## BiNi2Hf2 (P4/mbm)
DFT (r2SCAN) results
volume per atom: 17 Å³/atom

## UCrO6 (Cccm), no spin
r2SCAN+U results
volume per atom: 20 Å³/atom

## LuLaRb2O4 (P2/m)
DFT (r2SCAN) results
volume per atom: 18 Å³/atom

## PtY2As (Cmcm)
r2SCAN+rVV10 results
volume per atom: 23 Å³/atom